Calculated properties

Task: estimate the rev-vdW-DF2//r2SCAN+rVV10 result for the reaction OH(surface) + HCl(g) → Cl(surface) + H2O(g) on Cl-substituted, OH-terminated amorphous SiO$_{2}$ (rearranged, 4.1 OH nm⁻² replaced) (1.45 nm² cell) (remark: not checked against measurements; a rebuilt layer, which a real surface needn't reach; one patch of a glass that a learned potential made).
Answer: mean differential reaction energy over the range from zero to this coverage 0.21 eV and avg. reaction energy, initial coverage 2.8 nm⁻², final coverage as stated 0.26 eV

Q: What does PBEsol ΔSCF on r2SCAN+rVV10 geometries give for a surface Si atom (bonded to O and 2 Ge, and to O of the adsorbate; 1.1 Å below the adsorbate-free surface's top heavy atom) beside reacted MoO2Cl2 (split into Cl2MoO (on Ge and H) and O (on Ge and Si)) on Si0.5Ge0.5(100), with OH on each dimer's Si and H on its Ge, on alternate sides of the row (coverage 0.82 per nm²) (remark: its lab check passed, but had no case like this; one random arrangement of the alloy; other products may be lower)?
A: The silicon 2p3/2 ionisation energy referred to the adsorbate-free surface's vacuum level after calibration against a single measured line is 105.17 eV and the Si 2p3/2 core-level shift with respect to the substrate line is 1.40 eV.

Q: What does r2SCAN + T-matrix and Boltzmann transport give for H on As's site in zinc-blende InAs (F-43m) (charge +2, H relaxed off the site, like an interstitial beside a vacancy, no free-carrier scattering) (remark: this method missed its lab check on dopants that give free carriers; the defect's scattering is probably a little low; the host's gap nearly or wholly closes in this functional)?
A: The n$_{defect}$ for a 10% reduction in κ$_{L}$ at 300 K is 1.9e+18 per cm³ and the n$_{defect}$ for a 50% reduction in κ$_{L}$ at 300 K is 3.5e+19 per cm³.

Task: estimate the r2SCAN + Boltzmann transport with electron-phonon scattering result for B1 YS (remark: this method missed its lab check on Hall coefficients for a constant mean free path).
Answer: ordinary Hall effect (OHE) coefficient at 295 K (weak field, negative for electrons) -2.40 ×10⁻¹⁰ m³/C and 295 K carrier Hall mobility (phonon scattering only) 10 cm²/Vs

Task: estimate the BEEF-vdW on rescaled rev-vdW-DF2 geometries result for one H-for-Si substitution 6.1 Å deep in CoSi$_{2}$(111) with Si termination (H sits at the side of the vacancy, whose formation is included) (remark: the same calculation in rev-vdW-DF2 missed its lab check on pure metals; the thin clean slab is slightly more stable with its upper planes slid).
Answer: substitution energy (H taken from gaseous ½ H2, Si returned to solid Si) 2.18 eV

Task: estimate the ωB97M-V//PBE0-D3(BJ) result for the gas-phase reaction Mo(MeCp)(CO)2(NO) + H2 → MoH(CO)2(NO) + MeCpH (remark: not checked against measurements; the saddle lies below the separated products; oxidative addition wasn't searched).
Answer: ΔH^‡ at 298 K for one step, referenced to isolated reactants 245.8 kJ/mol, ΔG‡ (298 K, 1 bar), one step, relative to separated reactants 277 kJ/mol, ΔG‡ (500 K, 1 bar), one step, relative to separated reactants 301 kJ/mol and ΔG‡ (700 K, 1 bar), one step, relative to separated reactants 325 kJ/mol

Q: What does r2SCAN-D4/SMD//B3LYP-D4 with 12 explicit outer waters give for the aqueous equilibrium [AuBr3(H2O)] + Br⁻ ⇌ [AuBr4]⁻ + H2O (remark: the same calculation in ωB97M-V/SMD missed its lab check; the method's mean absolute error on like measurements is 1.9 log units)?
A: The log10 of the complex formation constant at 25 °C is 4.9.

Q: What does DFT (LDA) give for Sc-substituted wurtzite AlN (25% cation-site substitution) ((0001) film at +2% biaxial strain, one quasi-random Al36Sc12N48 cell) (remark: the same calculation in r2SCAN+rVV10 missed its lab check)?
A: The high-frequency relative permittivity ε$_{∞}$ perpendicular to c is 5.19 and the ε$_{∞}$,∥ is 5.50.

Q: What does RPBE on rescaled r2SCAN geometries give for a freestanding 1.8 nm thick membrane with (112) surface orientation, made of tantalum arsenide (TaAs) (I4$_{1}$md) (16 atomic layers, unlike faces with the top one Ta-terminated, 300 K, current along [11-1]) (remark: not checked against measurements; functionals differ widely on its moments)?
A: The ballistic-limit G/W (chemical potential shift Δμ = -0.2 eV) is 2.67 G₀/nm, the ballistic-limit G/W (chemical potential shift Δμ = -0.1 eV) is 3.19 G₀/nm, the ballistic-limit G/W (chemical potential shift Δμ = +0.1 eV) is 3.55 G₀/nm and the ballistic-limit G/W (chemical potential shift Δμ = +0.2 eV) is 3.09 G₀/nm.

Q: What does binary-encounter-Bethe (BEB) theory on Hartree-Fock orbitals with an ωB97M-V threshold give for gaseous PMe2(OSiMe3) (name: dimethyl(trimethylsiloxy)phosphine) (remark: not checked against measurements)?
A: The Maxwellian electron-impact ionization rate coefficient at T$_{e}$ = 2 eV is 5.9e-16 m³/s, the Maxwellian electron-impact ionization rate coefficient at T$_{e}$ = 3 eV is 4.3e-15 m³/s, the Maxwellian electron-impact ionization rate coefficient at T$_{e}$ = 5 eV is 2.8e-14 m³/s and the Maxwellian electron-impact ionization rate coefficient at T$_{e}$ = 10 eV is 1.5e-13 m³/s.

Q: What does DFT-r2SCAN give for a surface Si vacancy on Rh/Si-terminated RhSi(010) (MnP structure) (ideal cut) (remark: not checked against measurements)?
A: The ΔE$_{f}$^eff vs. stoichiometric bulk at 300 °C is 0.78 eV.

Q: What does binary-encounter-Bethe (BEB) theory on Hartree-Fock orbitals with an ωB97M-V threshold give for gaseous Te(NH2)(NEtMe) (name: amido(ethylmethylamido)tellurium) (remark: not checked against measurements)?
A: The total ionisation cross section σ$_{ion}$ for 50 eV electrons is 16.9 Å², the total ionisation cross section σ$_{ion}$ for 70 eV electrons is 17.6 Å², the total ionisation cross section σ$_{ion}$ for 100 eV electrons is 17.0 Å², the total ionisation cross section σ$_{ion}$ for 200 eV electrons is 13.2 Å², the total ionisation cross section σ$_{ion}$ for 500 eV electrons is 7.66 Å² and the total ionisation cross section σ$_{ion}$ for 1000 eV electrons is 4.62 Å².

Task: estimate the B2GP-PLYP-D3(BJ)//ωB97X-D3(BJ) result for the ionizing collision of an electron with a free SbO$_{2}$F molecule producing SbOF + O⁺ + 2e (remark: not checked against measurements).
Answer: thermochemical threshold E$_{th}$(0 K) 15.68 eV

Q: What does RPBE//rev-vdW-DF2 give for the reaction Ir(acac)3* → Ir(CH3C(O)CC(CH3)O)(acac)2* + H* on Ir(111) precovered with 1.9 acac per nm² (1.61 nm² cell, acac: acetylacetonate) (remark: the barrier may be too high, as the path starts above the reactants' lowest state; it binds differently on the clean surface)?
A: The ΔE$_{a}$,app (covered − clean), with gas-phase reference states is 2.88 eV.

Q: What does r2SCAN+rVV10 give for polar orthorhombic (Pca21) Hf0.25Zr0.75O2 with uncompensated vacancies on 3.12% of the O sites (stress-free, one quasi-random Zr24Hf8O62 cell, uniform polarization reversal through the tetragonal structure)?
A: The volume per cation site (TS) is 33.67 Å³ and the calculated bandgap (at the transition state) is 1.28 eV.

Q: What does DD-PBE0 on HSE06 geometries give for a substitutional Zn impurity at the Al site in alpha-Al$_{2}$O$_{3}$ (charge +1, spin 1, about C3 symmetry, nucleus: O with 3 Al at 1.85 to 1.96 Å and 1 Zn at 1.93 Å, 2.71 Å from the atom with the most spin, mean of 3 alike)?
A: The ¹⁷O Fermi contact term is -10.1 MHz, the b(¹⁷O) in A∥ = a + 2b is -12.3 MHz, the eQV_zz/h at the ¹⁷O nucleus is -4.09 MHz and the spin density integrated over the atom's Voronoi cell is 0.138 electrons.